Computed values

When the (11-20) surface of Pb3SSeTe (P3m1) (8.9 Å film) is calculated with DFT (PBE), the electron affinity is 3.6 eV.
When the (110) surface of zinc-blende SiGe (F-43m) (3.9 Å film, hydrogen-capped) is calculated with HSE06@PBE, the electron affinity is 2.5 eV.